Simulation summary

hexagonal BiCuO2 (space group P63/mmc) by PET-OMAD-S (machine-learned potential) => Voigt–Reuss–Hill shear modulus 18.77 GPa, polycrystalline Young's modulus (Hill) 53.09 GPa, elastic constant C11 127.3 GPa, elastic constant C12 68.96 GPa, elastic constant C13 92.28 GPa, elastic constant C33 218.6 GPa
BeHg2ZnTe4 (space group Pmm2) by DFT (PBEsol) => wavenumber of the lowest-lying optical phonon at the Brillouin zone centre (negative if imaginary) 26.28 cm⁻¹
rock-salt tungsten monocarbide by SCAN => density of electronic states g(E) within roughly 0.2 eV on either side of the Fermi level 0.499 states/eV per atom
cubic TiMo2Al (space group F-43m) by vdW-DF-cx => density of electronic states g(E) within roughly 0.2 eV on either side of the Fermi level 1.080 states/eV per atom, average vF 2.445 10⁵ m/s
monoclinic CsRb3Tl2Ag2Te4 (space group Pm) by hybrid DFT (HSE06) => average volume per atom 40 Å^3/atom
cubic HfZrMoAu (space group F-43m) by AM05 => density of electronic states g(E) within roughly 0.2 eV on either side of the Fermi level 0.787 states/eV per atom, average vF 4.189 10⁵ m/s
orthorhombic lanthanum orthoantimonate (LaSbO4) (space group Cmmm) by DFT (r2SCAN) => harmonic mean of the directional hole effective masses 1.073 m_e
tetragonal In4AsPSb2 (space group I-4) by DFT (r2SCAN) => average volume per atom 31 Å^3/atom